DFT results

We ran PBEsol ΔSCF on r2SCAN+rVV10 geometries on a Mg atom (bonded to 7 C, and to Ge of the surface) of intact adsorbed MgCp2 on bare Ge(100), with buckled dimers (p(2×2)) (coverage 0.78 per nm²) (remark: its lab check passed, but had no case like this; partly dissociated, with a bond stretched by over 18%; its calibration, in a metal, may not carry over) and found that its core-level Mg 2p3/2 binding energy (from the vacuum level of the adsorbate-free surface, calibrated to one measured line) is 55.04 eV.